DFT results

crystal	system	functional	net Bader charge of the adsorbate [e]	ΔΦ (after minus before adsorption) [eV]	highest adsorbate normal-mode frequency (harmonic approximation) [1/cm]
HCO adsorbed on Rh(111) with an Cl precoverage of 6.0 nm⁻²	1.01 nm² of surface per periodic cell	rev-vdW-DF2	-0.32	0.04	2893